DFT results

## Nb$_{6}$Mo$_{5}$Al in C2/m, monoclinic, Ti-for-Nb substitution ($\mathrm{Ti_{Nb}}$) (next to 2 Al, 6 Mo and 6 Nb), 1-in-12 replacement
vdW-DF-cx results
remark: doubtful: it includes the strain energy of another functional's geometry
substitution energy E$_{sub}$: -0.2 eV